Ge2Pb7C3 (space group Cm) was studied in DFT-PBEsol, where its heat of formation equals 0.75 eV atom⁻¹.

Within DFT-r2SCAN, Au3POSe3 (space group Cm, #8) is found to have a heat of formation of -0.22 eV atom⁻¹.

Within DFT-PBEsol, indium cadmium telluride (In2CdTe2) (space group P21/m, #11) is found to have a heat of formation of -0.15 eV atom⁻¹.

Within SevenNet-l3i5 (machine-learned potential), yttrium nickel silicide (Y2Ni5Si2) (space group P4/mmm, #123) is found to have a heat of formation of -0.57 eV atom⁻¹.

alpha-Mg2P2O7 was studied in DFT-r2SCAN, where its heat of formation equals -2.77 eV atom⁻¹.

the V-Ir-Co compound VIr4Co3 (space group I4/mmm, #139) was studied in DFT-PBEsol, where its heat of formation equals -0.18 eV atom⁻¹.

AgP3O8 (space group C2/m) was studied in DFT (LDA) (remark: doubtful: it relaxed to a cell whose proportions differ from the given one's by over 8%), where its heat of formation equals -2.02 eV atom⁻¹.

Within DFT-PBEsol, rubidium thulium oxide (RbTmO2) (space group R-3m, #166) is found to have a heat of formation of -2.53 eV atom⁻¹.

Within SevenNet-l3i5 (machine-learned potential), the Y-Co-Ni compound Y2CoNi (space group P4/mmm, #123) is found to have a heat of formation of -0.27 eV atom⁻¹.

the Ir-Cu compound IrCu (space group I41/amd, #141) was studied in DFT-HSE06, where its heat of formation equals 0.20 eV atom⁻¹.

Within DFT-r2SCAN, C10H12Cl2CuN4O2 (space group P-1, #2) (remark: doubtful: it includes the strain energy of another functional's geometry) is found to have a heat of formation of -0.23 eV atom⁻¹.

ordered Cd0.5Hg0.5Se (space group I-42d, #122) was studied in DFT (LDA), where its heat of formation equals -0.35 eV atom⁻¹.